According to r2SCAN meta-GGA, Sc-doped wurtzite GaN with Sc on 41.7% of cation sites ((0001) film at 0% biaxial strain, one quasi-random Ga28Sc20N48 cell, lowest unconstrained path found for polarization reversal in 48 formula units) (remark: not checked against measurements) has a switching barrier of 70.4 meV per formula unit.